Q: What does r2SCAN give for the (0001) surface of TlLa15O24 (R-3)?
A: The γ_surf is 0.76 J m⁻².

Q: What does r2SCAN give for the (131) face of HfTi2N3 (C2/m)?
A: The γ_surf is 1.53 J m⁻².

Q: What does r2SCAN give for the (01-12) face of Zr16Si4C5N15 (P3m1)?
A: The γ_surf is 2.34 J m⁻².

Task: estimate the r2SCAN result for the (10-11) face of ScHf (P-6m2).
Answer: γ_surf 1.62 J m⁻²